DFT results

V2Nb2S5Te3 (Pm) / HSE06+D3(BJ) / computed electronic band gap: 0.0 eV
(11-20) ordered Hf0.5Zr0.5B2 surface (P6/mmm), film thickness 7.9 Å / hybrid DFT (HSE06) / computed electronic band gap: 0.0 eV
(110) Sn4Rh surface (I4_1/acd), film thickness 4.4 Å / DFT (PBEsol) / computed electronic band gap: 0.0 eV
ScY4La4 (I4/mmm) / DFT (r2SCAN) / computed electronic band gap: 0.0 eV
Sr2Au (Pnnm), (001) surface, 9.0 Å film / MS-PBEl / computed electronic band gap: 0.0 eV
MgSc6Ir5 (Immm), (001) surface, 20.6 Å film / hybrid DFT (HSE06) / computed electronic band gap: 0.0 eV
(100) Ni2ScP2 surface (I4/mmm), film thickness 5.6 Å / hybrid DFT (HSE06) / computed electronic band gap: 0.0 eV
(001) orthorhombic AlLuO3 surface, film thickness 5.1 Å / HSEsol / computed electronic band gap: 5.0 eV
ZnSiO3 (Pnma) / hybrid DFT (HSE06) / computed electronic band gap: 5.9 eV
PbGe4Se2Te3 (Cm) / hybrid DFT (HSE06) / computed electronic band gap: 0.8 eV
(010) La6GeTe3S2 surface (C2/m), film thickness 12.9 Å / DFT (LDA) / computed electronic band gap: 0.0 eV
Pd3Pt3AlIn (C2/m) / r2SCAN+D3(BJ) / computed electronic band gap: 0.0 eV
(100) InY5Te4 surface (I4/m), film thickness 9.6 Å / hybrid DFT (HSE06) / computed electronic band gap: 0.0 eV
(110) Al8Cu3Ag2 surface (Cmmm), film thickness 20.5 Å / HSEsol / computed electronic band gap: 0.0 eV
CuSnBaSe3, slab cut parallel to the (001) plane, ≈9-Å-thick layer with the outermost Se substituted by Te, indices in the ordered crystal's lattice basis / N12-SX / computed electronic band gap: 0.0 eV
WMoSi2C4 (P3m1) / r2SCAN+SOC / computed electronic band gap: 0.0 eV